Simulation summary

Ge–Si bond cleavage in Ge(SiH3)(OH)2-SiH3 (a cluster model of SiGe) by NH2O⁻ in aqueous solution, with 3 extra explicit water molecules and 1 M etchant, via an associative route | PBE0-D3(BJ)/SMD//B3LYP-D4 (remark: this method missed its lab check; the change with temperature is unreliable; ωB97M-V's barriers for Ge and SiGe are far above those from measured etch rates) | log10 of the pseudo-first-order Eyring rate constant per bond in s⁻¹ at 80 °C and 1 mol/L etchant -0.4
Ge-Ge bond cleavage by HF in the germanium cluster model GeH2(OH)-GeH3 in water, with 3 extra explicit water molecules and 1 M etchant, via an associative route | r²SCAN-D4/SMD//B3LYP-D4 (remark: this method missed its lab check; the change with temperature is unreliable; ωB97M-V's barriers for Ge and SiGe are far above those from measured etch rates) | log10 of the pseudo-first-order Eyring rate constant per bond in s⁻¹ at 80 °C and 1 mol/L etchant -8.4
silicon wet-etch step in which aqueous HF breaks the Si-O bond of the model cluster Si(SiH3)3-OH, with 3 extra explicit water molecules and 1 M etchant, via an associative route | DLPNO-CCSD(T)/CBS//B3LYP-D4 plus ωB97M-V/SMD solvation (remark: this method missed its lab check; the change with temperature is unreliable) | log10 of the pseudo-first-order Eyring rate constant per bond in s⁻¹ at 80 °C and 1 mol/L etchant -1.4
the aqueous cleavage of the Si-O bond of Si(OH)3-OSiH3 (a cluster model of SiO2) by OH⁻, no further explicit waters, etchant at 1 mol/L, associative path | DLPNO-CCSD(T)/CBS//B3LYP-D4 plus ωB97M-V/SMD solvation (remark: this method missed its lab check; the change with temperature is unreliable; with so few waters the separated reactants lie too high, so the etchant seems too reactive) | log10 of the pseudo-first-order Eyring rate constant per bond in s⁻¹ at 80 °C and 1 mol/L etchant 4.3
the aqueous cleavage of the Si-O bond of SiF3-OSiH3 (a cluster model of SiO2) by HF with H3O⁺, 3 further explicit waters, etchant at 1 mol/L, its parts already together, associative path | PBE0-D3(BJ)/SMD//B3LYP-D4 (remark: this method missed its lab check; the change with temperature is unreliable) | log10(k_Eyring/s⁻¹) per bond at 80 °C with 1 mol/L pre-associated etchant 3.4
aqueous Si-N acid hydrolysis of Si(NH2)2F-NH2 (SiN cluster model) with H3O⁺, with 3 extra explicit water molecules and 1 M etchant, via an associative route | LC-ωPBE-D3(BJ)/SMD//B3LYP-D4 (remark: this method missed its lab check; the change with temperature is unreliable; ωB97M-V's Si-N barriers are far below those from measured etch rates) | log10 of the pseudo-first-order Eyring rate constant per bond in s⁻¹ at 80 °C and 1 mol/L etchant 6.6 | log10 of the pseudo-first-order Eyring rate constant per bond in s⁻¹ at 160 °C and 1 mol/L etchant 7.8
aqueous-phase H2O2 oxidation of the Si(SiH3)2(OH)-SiH3 cluster model of Si at its Si-Si bond, 6 extra explicit H2O, [etchant] = 1 M, multistep oxidation pathway | r²SCAN-D4/SMD//B3LYP-D4 (remark: this method missed its lab check; the change with temperature is unreliable) | log10 of the pseudo-first-order Eyring rate constant per bond in s⁻¹ at 80 °C and 1 mol/L etchant 1.1
the aqueous cleavage of the Si-O bond of SiF3-OSiF3 (a cluster model of SiO2) by acid hydrolysis with H3O⁺, 3 further explicit waters, etchant at 1 mol/L, associative path | PBE0-D3(BJ)/SMD//B3LYP-D4 (remark: this method missed its lab check; the change with temperature is unreliable; probably too high, as the hydronium must stay beside the bond) | log10 of the pseudo-first-order Eyring rate constant per bond in s⁻¹ at 80 °C and 1 mol/L etchant 1.4 | log10 of the pseudo-first-order Eyring rate constant per bond in s⁻¹ at 160 °C and 1 mol/L etchant 1.5
Si nitride Si-N bond cleavage by HF + H3O⁺ (Si(NH2)F2-NHSiH3 cluster, water as solvent), microsolvated by 3 additional H2O, c(preassociated etchant) = 1 mol/L, associative path | LC-ωPBE-D3(BJ)/SMD//B3LYP-D4 (remark: this method missed its lab check; the change with temperature is unreliable; probably overstates the barrier, as another protonated group would leave first; ωB97M-V's Si-N barriers are far below those from measured etch rates) | log10(k_Eyring/s⁻¹) per bond at 80 °C with 1 mol/L pre-associated etchant 4.9
acidic B–O hydrolysis by H3O⁺(aq) in borosilicate glass modeled as the B(OH)2–OSi(OH)3 cluster, no further explicit waters, etchant at 1 mol/L, associative path | LC-ωPBE-D3(BJ)/SMD//B3LYP-D4 (remark: this method missed its lab check; the change with temperature is unreliable; with so few waters the separated reactants lie too high, so the etchant seems too reactive) | log10 of the pseudo-first-order Eyring rate constant per bond in s⁻¹ at 80 °C and 1 mol/L etchant 0.8 | log10 of the pseudo-first-order Eyring rate constant per bond in s⁻¹ at 160 °C and 1 mol/L etchant 2.5
Ge–Si bond cleavage in Ge(SiH3)(OH)2-SiH3 (a cluster model of SiGe) by HCl in aqueous solution, with 3 extra waters treated explicitly, 1 mol L⁻¹ preassembled etchant, direct pathway involving no adduct | ωB97M-V/C-PCM//B3LYP-D4 (remark: this method missed its lab check; the change with temperature is unreliable; ωB97M-V's barriers for Ge and SiGe are far above those from measured etch rates) | log10(k_Eyring/s⁻¹) per bond at 80 °C with 1 mol/L pre-associated etchant -11.6
breaking in water of the silicon–oxygen bond of Si(OSiH3)(OH)2-OSiH3, a cluster mimicking SiO2, by NH2OH binding through its own oxygen, with 3 extra explicit water molecules and 1 M etchant, via an associative route | LC-ωPBE-D3(BJ)/SMD//B3LYP-D4 (remark: this method missed its lab check; the change with temperature is unreliable) | log10 of the pseudo-first-order Eyring rate constant per bond in s⁻¹ at 80 °C and 1 mol/L etchant -2.2